DFT results

| formula | space group | functional | result |
|---|---|---|---|
| SnZnP2 | P-4m2 | r²SCAN+SOC | valence-band Δ_SO 0.080 eV; spin-splitting energy ΔE (VB) 0.00 meV; spin-orbit-induced spin splitting in the conduction band 0.00 meV; conduction-band spin-splitting coefficient α 0.11 eV Å |
| Np2CrNa3N6 | C2/m | r²SCAN | ⟨q_Bader⟩(Na) 0.84 e; ⟨q_Bader⟩(Cr) 1.59 e; ⟨q_Bader⟩(Np) 2.30 e; ⟨q_Bader⟩(N) -1.46 e |